DFT results

r2SCAN predicts that Ni2CoSn [F-43m] has a DOS within ~0.2 eV of EF of 0.890 states/eV per atom, a mean Fermi velocity ⟨vF⟩ of 3.836 10⁵ m/s, a spin polarization near the Fermi level of -54.00 % and a largest local spin magnetic moment μ_spin of 1.637 μ_B.
r2SCAN predicts that TiNi2Si3 [R3m] has a DOS within ~0.2 eV of EF of 0.231 states/eV per atom.
AM05 predicts that hexagonal SnTi2O [P6_3/mmc] has a DOS within ~0.2 eV of EF of 0.621 states/eV per atom.
r2SCAN predicts that tetragonal AlAuAg2 [P4/mmm] has a DOS within ~0.2 eV of EF of 0.300 states/eV per atom, a mean Fermi velocity ⟨vF⟩ of 9.372 10⁵ m/s, an isotropic shear modulus μ (Hill approximation) of 30.64 GPa, a Hill Young's modulus EH of 84.57 GPa, a c11 of 177.6 GPa and a c12 of 78.50 GPa.
HSE12s gives tetragonal CoRu3WSi5 [P4mm] (biaxial ε∥ = -1.2%, (001) plane) a DOS within ~0.2 eV of EF of 0.362 states/eV per atom, an energy relative to the unstrained structure of 6.249 meV/atom and an average in-plane stress (tensile positive) of -6.944 GPa.
LDA gives orthorhombic NiFeB2 [Amm2] a DOS within ~0.2 eV of EF of 0.533 states/eV per atom, a mean Fermi velocity ⟨vF⟩ of 2.527 10⁵ m/s, a spin polarization near the Fermi level of -5.10 % and a largest local spin magnetic moment μ_spin of 0.710 μ_B.
PBEsol predicts that rhombohedral tin sesquiselenide [R-3] has a DOS within ~0.2 eV of EF of 0.328 states/eV per atom.
r2SCAN gives SrAu2B2 [Fddd] (on the lattice of SrIr2B2) a DOS within ~0.2 eV of EF of 0.330 states/eV per atom.
mTASK predicts that YTe [P63/mmc] (remark: doubtful) has a DOS within ~0.2 eV of EF of 0.346 states/eV per atom.
HSE06+D3(BJ) gives 3R-niobium disulphide (external pressure of 1 GPa) a DOS within ~0.2 eV of EF of 0.654 states/eV per atom and a mean Fermi velocity ⟨vF⟩ of 3.213 10⁵ m/s.
HSE06 predicts that Ir2CoAl2 [I4/mmm] has a DOS within ~0.2 eV of EF of 0.198 states/eV per atom, a spin polarization near the Fermi level of 37.01 % and a largest local spin magnetic moment μ_spin of 2.547 μ_B.
vdW-DF-C09 predicts that tetragonal Mg3Au4Mn [I4/mmm] has a DOS within ~0.2 eV of EF of 0.337 states/eV per atom, a spin polarization near the Fermi level of -14.15 % and a largest local spin magnetic moment μ_spin of 3.839 μ_B.